DFT results

PW6B95-D3(BJ)//ωB97X-D3(BJ) gives the gas-phase oxidative-addition pathway from RhCl(PF₃)₂ + Si₂H₆ to Rh(SiH₃)₂Cl(PF₃)₂ (remark: the same calculation in ωB97M-V missed its lab check on transition metals' reaction enthalpies; the bond is only partly broken in the product) a ΔH_rxn at 298 K of -127.7 kJ mol⁻¹.